DFT results

* cubic Ba1 Si1 Sr1 [F-43m, cubic]: PET-MAD-S 1.6 (machine-learned potential) mean atomic volume 39.6 A^3/atom
* tetragonal Al4 Rh1 Ru3 [I4/mmm, tetragonal], neutral Rh-site vacancy (VRh), 40-atom cell: r2SCAN meta-GGA electronic DOS in a window of about ±0.4 eV centered on the Fermi energy 0.557 states/eV per atom
* orthorhombic Ir2 Si1 [Pnma, orthorhombic], substitutional Cu impurity at the Si site (CuSi), 25% Cu: DFT (PBEsol) electronic DOS in a window of about ±0.4 eV centered on the Fermi energy 0.615 states/eV per atom
* Na2ZrSe3 [C2/m], (010) surface, 6.0 Å film: DFT (PBEsol) mean nearest-neighbour (NN) spacing 2.678 angstrom, distance between the top and bottom atomic planes of the slab 5.170 angstrom, min. internuclear distance 2.463 angstrom